Computed values

crystal  theory  remark  result
melt-quenched amorphous Co0.65Fe0.25B0.1  r2SCAN  a learned potential made the glass; some cells are partly ordered  harmonic phonon specific heat at 100 K 0.231 J/(g K); harmonic phonon specific heat at 150 K 0.319 J/(g K); harmonic phonon specific heat at 200 K 0.368 J/(g K); harmonic phonon specific heat at 250 K 0.397 J/(g K); harmonic phonon specific heat at 300 K 0.416 J/(g K); harmonic phonon specific heat at 400 K 0.436 J/(g K)
glassy Si0.67B0.19Al0.08Ca0.06O1.81  r2SCAN+rVV10  a learned potential made the glass  harmonic phonon specific heat at 500 K 0.999 J/(g K); harmonic phonon specific heat at 600 K 1.07 J/(g K)